rev-vdW-DF2//r2SCAN+rVV10 predicts that the reaction Si3H8(g) + H* → SiH3* + Si2H6(g) (exchange with a surface group; the molecule's Si atom gives one of its own H atoms to the leaving group, and takes the surface's) at a surface Si atom on hydrogen-covered silicon (001)-2×1 surface with its in-plane lattice parameter changed by −3.0% (2.22 nm² cell) (remark: not checked against measurements) has an energy of adsorption before reaction, with negative values for bound states of -0.40 eV, a ΔE_rxn from the separated reactants to the separated products of -0.25 eV, a reaction energy to the adsorbed product state, referenced to the separated reactants, before desorption of -0.55 eV and a ΔE_des of the gaseous product of 0.30 eV.
r2SCAN+rVV10 gives the etch step (*O)2SiF2 + HCl(g) → (*O)SiClF2 + *OH (HCl breaking the Si-O back bond) on F-terminated α-quartz SiO2(0001) (9.7 F/nm²) (1.44 nm² cell) (remark: not checked against measurements) an energy change on adsorption of the intact reactant (negative if bound) of -0.22 eV, a ΔE_rxn from isolated reactants to product of 0.55 eV and a reaction energy at the most favourable site found (product relative to separated reactants) of 0.12 eV.
ωB97M-V//r2SCAN+rVV10 with a CCSD(T) cluster correction predicts that the reaction N-SiH2(NHtBu)* + NH3 → N-SiH2(NH2)* + tBuNH2 (co-reactant's ligand exchange; following N-H* + SiH2(NHtBu)2 → N-SiH2(NHtBu)* + tBuNH2; the grafted Si is bonded to one NH of the surface) on β-Si3N4(0001) surface with 6.0 NH2/nm² and 6.0 NH/nm² (1.50 nm² cell) (remark: not checked against measurements) has an energy of adsorption before reaction, with negative values for bound states of -0.35 eV, a ΔE_rxn from the separated reactants to the separated products of 0.14 eV, a reaction energy to the adsorbed product state, referenced to the separated reactants, before desorption of -0.43 eV and a ΔE_des of the gaseous product of 0.56 eV.
rev-vdW-DF2//r2SCAN+rVV10 predicts that the reaction GeH4(g) + Cl* → H* + GeH3Cl(g) (exchange with a surface group; the two bonds swap partners) at a surface Ge atom on Cl-covered Ge(111) (1.25 nm² cell) (remark: not checked against measurements) has an energy of adsorption before reaction, with negative values for bound states of -0.13 eV, a ΔE_rxn from the separated reactants to the separated products of 0.04 eV, a reaction energy to the adsorbed product state, referenced to the separated reactants, before desorption of -0.23 eV and a ΔE_des of the gaseous product of 0.26 eV.
HSE06-D3(BJ)//r2SCAN+rVV10 predicts that the ligand transfer O* + MoF6 → O-MoF5* + F*, which hands F to a top Hf atom (originally bonded to 6 O) on clean m-HfO2(-111) (1.31 nm² cell) (remark: not checked against measurements) has an energy of adsorption before the reaction step (negative if bound) of -2.78 eV, a reaction energy referenced to the separated reactants of -3.05 eV and a reaction energy relative to the separated reactants, at the most favorable site found of -3.91 eV.
r2SCAN+rVV10 predicts that the ligand transfer F* + Si(CH3)4 → CH3* + SiF(CH3)3, which hands CH3 to a top Mg atom (originally bonded to 5 F) on (110) MgF2 (1.58 nm² cell) (remark: not checked against measurements) has an energy of adsorption before the reaction step (negative if bound) of -0.93 eV and a reaction energy to the adsorbed products, referenced to the separated reactants, excluding desorption of 0.92 eV.
ωB97M-V//r2SCAN+rVV10 gives the etch step (*Ge)2(*SiH)Ge(OH) + H2O(g) → (*Ge)2Ge(OH)2 + *SiH2 (H2O breaking the Ge-Si dimer bond) on Si0.5Ge0.5(100)-2×1 capped with one H per dimer atom (1.22 nm² cell) (remark: not checked against measurements; one random arrangement of the alloy) an energy of adsorption before the reaction step (negative if bound) of -0.53 eV and a reaction energy referenced to the separated reactants of -0.50 eV.
rev-vdW-DF2//r2SCAN+rVV10 gives the reaction Al(CH3)3(g) → Al(CH3)2* + CH3* (dissociative adsorption; Al(CH3)2 goes to the As atom and CH3 to the Ga atom) at a threefold atom at the trench's edge and the dimer atom that it bears (bare Ga and bare As) on clean GaAs(001)-β2(2×4) (2.55 nm² cell) (remark: not checked against measurements) an energy of adsorption before reaction, with negative values for bound states of -0.87 eV and an energy of reaction, from isolated reactants to product of -0.94 eV.
RPBE//r2SCAN+rVV10 predicts that the reaction O-H* + MoO2Cl2 → O-MoO2Cl* + HCl (first ligand exchange) on hydroxylated wurtzite ZnO(0001) with 5.6×10¹⁴ cm⁻² bridging OH groups (1.08 nm² cell) (remark: not checked against measurements; a more strongly bound state lies off this path; other bonds change too; the polar slab has an unscreened field) has an energy of adsorption before reaction, with negative values for bound states of -1.40 eV.
HSE06-D3(BJ)//r2SCAN+rVV10 gives the reaction C2H2(g) → C2H2* (addition to dangling bonds; one C atom bonds to each site) at two neighbouring atoms of a step's edge (bare Si and bare Si) on stepped (000-1) surface of 4H-SiC (bilayer step height), all other surface sites capped by H (2.62 nm² cell) (remark: not checked against measurements; a structure isn't fully relaxed; its electronic state is in doubt) an energy of adsorption before reaction, with negative values for bound states of -0.20 eV and an energy of reaction, from isolated reactants to product of -4.34 eV.
r2SCAN+rVV10 predicts that the reaction N-GaMe2* + NH3 → N-GaMe(NH2)* + CH4 (co-reactant's ligand exchange; following N-H* + GaMe3 → N-GaMe2* + CH4; the grafted Ga is bonded to one N and one NH2 of the surface) on GaN(10-10) with NH2 on every surface Ga and H on every surface N, one per atom (0.99 nm² cell) (remark: not checked against measurements) has an energy of adsorption before reaction, with negative values for bound states of -0.48 eV, a ΔE_rxn from the separated reactants to the separated products of -0.10 eV, an energy change from the separated reactants to the separated products, at the energetically preferred site found of -0.78 eV, a reaction energy to the adsorbed product state, referenced to the separated reactants, before desorption of -0.36 eV and a ΔE_des of the gaseous product of 0.25 eV.
r2SCAN+rVV10 gives the reaction O-AlEt2* + H2O → O-AlEt(OH)* + C2H6 (co-reactant's ligand exchange; following O-H* + AlEt3 → O-AlEt2* + C2H6; the grafted Al is bonded to one O and one OH of the surface) on hydroxyl-terminated α-Al2O3(0001), 15.3 bridging OH per nm² (1.37 nm² cell) (remark: not checked against measurements) an energy of adsorption before reaction, with negative values for bound states of -0.70 eV, a ΔE_rxn from the separated reactants to the separated products of -1.81 eV, a reaction energy to the adsorbed product state, referenced to the separated reactants, before desorption of -2.11 eV and a ΔE_des of the gaseous product of 0.30 eV.